r2SCAN predicts that an O atom (bonded to 1 Ga and 2 Zn; to 1 Ga and 3 Zn without the defect; 2.89 Å from the defect) at interstitial H (charge +1; as a hydroxyl; nearest metals Ga at 2.3 Å, Zn at 2.3 Å, Zn at 2.7 Å, Ga at 2.8 Å and In at 3.0 Å) in amorphous InGaZnO4 of low density (5.53 g/cm³) (remark: not checked against measurements; a learned potential made the glass; without the cell's charged background, about 0.2 eV higher per unit of positive charge; with the core hole its sign may differ) has an initial-state O 1s core-level shift (CLS) from the mean O binding energy in the defect-free film of -0.08 eV and an O 1s binding energy shift in the initial-state approximation, relative to the same atom without the defect of -0.04 eV. r2SCAN molecular dynamics gives the recoil ejection of Zn from the surface of unterminated wurtzite-phase ZnO(10-10) (Zn sitting 0.84 Å below the top atom, 4-fold coordinated to substrate O, kicked straight out along the normal, lateral cell area 1.34 nm², 0 K) (remark: not checked against measurements; it passes close to another atom; a weaker kick sends it skimming sideways, and might free it in the end; from the kinematics of one elastic head-on hit from behind, so not a sputtering threshold) a lowest helium ion kinetic energy that can impart the threshold recoil of 64.2 eV, a lowest neon ion kinetic energy that can impart the threshold recoil of 19.4 eV, a lowest argon ion kinetic energy that can impart the threshold recoil of 14.8 eV, a lowest krypton ion kinetic energy that can impart the threshold recoil of 14.2 eV, a lowest xenon ion kinetic energy that can impart the threshold recoil of 15.7 eV and a minimum incident electron energy to transfer the threshold recoil energy of 317 keV.